First-principles data

| formula | case | functional | remark | result |
|---|---|---|---|---|
| a free-standing (111) film of 6 cation layers cut from polar orthorhombic (Pca21) Hf0.5Zr0.5O2 | polar axis c, Hf and Zr in alternate planes, with 1 × (OH⁻ added on the positive face and H⁺ added on the negative face), doped with 1 Sr for Hf and 1 O vacancy per 45 Å² cell, dopants in the outermost cation layer at the polarization's negative face | r2SCAN+rVV10 | not checked against measurements; includes a lasting rearrangement of the host; sensitive to the arrangement of H; the k-mesh can miss a band edge | IP of the P+ surface 6.58 eV; ionization energy (IE) at the face with negative polarization charge 5.12 eV; P+ surface electron affinity 2.72 eV; E_vac − E_CBM at the negative polar face 1.26 eV; calculated energy gap (counting any surface states) 3.85 eV |
| free-standing Al₂O₃(010) (θ parent phase, C2/m, thickness of 10 cation layers) | indices based on a 11.8 × 2.9 × 5.6 Å unit cell, bare surfaces | r2SCAN+rVV10 | the same calculation in HSE06 missed its lab check; the k-mesh can miss a band edge | depth of the bulk valence band maximum below the average of the two surface vacuum levels 8.50 eV |
| substrate-free Hf₀.₅Zr₀.₅O₂ film 8 cation layers thick, cut parallel to the (201) plane of the antipolar Pbca crystal | cations ordered in alternating Hf and Zr planes, 6 H₂O added to each face of the 75 Å² surface cell, Miller indices for a 10.0 × 5.2 × 5.1 Å cell | one-shot HSE06 on r2SCAN+rVV10 orbitals and geometries | not checked against measurements; some molecules are loosely bound and turn easily; sensitive to the arrangement of H; the k-mesh can miss a band edge | E_vac − E_VBM at the surface with the higher E_vac 7.64 eV; ionization energy of the surface with the lower vacuum level 7.41 eV; electron affinity Eea of the termination with the higher vacuum energy 1.92 eV; E_vac − E_CBM on the side where the vacuum level is lower 1.70 eV; calculated energy gap (counting any surface states) 5.72 eV |
| m-ZrO₂ (111) slab in vacuum (P21/c, 6 cation layers) | 2 Zr of the second cation layer replaced by La, with 1 O vacancy, per 49 Å² cell, no adsorbates | r2SCAN+rVV10 | not checked against measurements; the k-mesh can miss a band edge | depth of the valence band maximum below the vacuum level of the face near the dopants 6.46 eV; ionization energy at the surface far from the dopants 7.11 eV; surface electron affinity on the side of the slab closer to the dopants 2.45 eV; depth of the conduction band minimum below the vacuum level of the far face 3.10 eV; calculated energy gap (counting any surface states) 4.01 eV |
| m-ZrO₂ (1̄11) slab in vacuum (P21/c, 5 cation layers) | 44 Å² surface cell, 6 H₂O added to each of the top and bottom faces | one-shot HSE06 on r2SCAN+rVV10 orbitals and geometries | not checked against measurements; some molecules are loosely bound and turn easily; sensitive to the arrangement of H; the k-mesh can miss a band edge | mean IE of the two faces 6.35 eV; electron affinity χ (two-surface average) 0.96 eV |
| t-ZrO₂ (101) slab in vacuum (P42/nmc, 6 cation layers) | indexed on a 3.6 × 3.6 × 5.2 Å cell, with 2 H2O taken up on each face, doped with 1 Ti for Zr per 45 Å² cell, dopants in the outermost cation layer | one-shot HSE06 on r2SCAN+rVV10 orbitals and geometries | not checked against measurements; sensitive to the arrangement of H; the k-mesh can miss a band edge | depth of the valence band maximum below the vacuum level of the face near the dopants 7.93 eV; ionization energy at the surface far from the dopants 7.69 eV; surface electron affinity on the side of the slab closer to the dopants 2.42 eV; depth of the conduction band minimum below the vacuum level of the far face 2.18 eV; calculated energy gap (counting any surface states) 5.51 eV |
| free-standing TiO₂ in the rutile structure (P42/mnm, (110) slab, thickness = 6 cation layers) | 2×1 lateral cell (38 Å²), no adsorbates, 1 substitutional Ca at Ti sites and 1 V_O, dopants in the subsurface cation layer | r2SCAN+rVV10 | not checked against measurements; includes a move of the O vacancy to the surface; the k-mesh can miss a band edge | depth of the valence band maximum below the vacuum level of the face near the dopants 7.33 eV; ionization energy at the surface far from the dopants 7.63 eV; surface electron affinity on the side of the slab closer to the dopants 4.96 eV; depth of the conduction band minimum below the vacuum level of the far face 5.27 eV; calculated energy gap (counting any surface states) 2.37 eV |
| m-Hf₀.₅Zr₀.₅O₂ (001) slab in vacuum (P21/c, 6 cation layers) | Hf/Zr alternating planes, 2×1 cell, bare surfaces, 1 Ca_Hf and 1 V_O per 53 Å² cell, dopants in the subsurface cation layer of the face whose vacuum level was lower before doping | r2SCAN+rVV10 | not checked against measurements; the k-mesh can miss a band edge | IE on the side of the slab with the higher vacuum level before doping 8.13 eV; ionisation potential at the surface with the lower vacuum level before doping 8.19 eV; electron affinity at the face with the higher vacuum level before doping 4.13 eV; electron affinity on the side that had the lower vacuum level in the undoped film 4.19 eV; calculated energy gap (counting any surface states) 4.00 eV |